{"formula": "supported cluster of 5 nickel atoms on bare β-Si3N4(0001)", "case": "most stable configuration found, no reaction with the surface", "xc": "rev-vdW-DF2", "remark": "the same calculation in r2SCAN+rVV10 missed its lab check; the program warned about an electronic state; the surface is metastable, as it has a lower form", "energy released per atom on forming the adsorbed cluster from free gas-phase atoms (positive if exothermic) [eV]": 4.55}